DFT results

Formula, Space group, Case, Method, Remark, Substitution energy [eV]
cubic CdO, Fm-3m, "oxygen-site fluorine (F_{O}), 1 in 16", PBE+D3(BJ), doubtful: it includes the strain energy of another functional's geometry, -1.30
orthorhombic WMo3S6Se2, Pmm2, "selenium-site bismuth (Bi_{Se}), 1 in 4", MACE-MPA-0+D3(BJ) (machine-learned potential), -, 1.69
triclinic In5AlSb6, P1, "indium-site zinc (Zn_{In}) (site 1 of 5), 1 in 10", vdW-DF2, doubtful: it includes the strain energy of another functional's geometry, 0.44
orthorhombic Ge2Si5, Imm2, "germanium-site arsenic (As_{Ge}) (site 4 of 4), 1 in 8", r2SCAN, -, 0.51
tetragonal ZrCuSiAs, P4/nmm, "zirconium-site hafnium (Hf_{Zr}), 1 in 8", WC, doubtful: it includes the strain energy of another functional's geometry, 0.33
CuPt-ordered In2AsSb, -, "antimony-site tellurium (Te_{Sb}), 1 in 7", PBE, -, -0.27
hexagonal TaAsCl, P-6m2, "chlorine-site selenium (Se_{Cl}), 1 in 8", LDA, doubtful: it includes the strain energy of another functional's geometry, 0.26
monoclinic Al3GaO6, Cm, "gallium-site zinc (Zn_{Ga}), 1 in 4", LDA, doubtful: it includes the strain energy of another functional's geometry, 2.98
wurtzite CdS, P63mc, "Ag substituting for Cd, 1 in 18", r2SCAN, -, 2.40
CdHg2Te3, P3m1, "Bi substituting for Te (next to 1 Cd and 3 Hg), 1 in 12", r2SCAN, -, 1.35
TiTaSi4, F222, "Ga substituting for Si (14-fold site), 1 in 24", r2SCAN, -, 0.27
orthorhombic MgCd2ZnS2O2, Amm2, "sulfur-site nitrogen (N_{S}) (next to 2 Zn), 1 in 8", r2SCAN, doubtful: it includes the strain energy of another functional's geometry, 4.23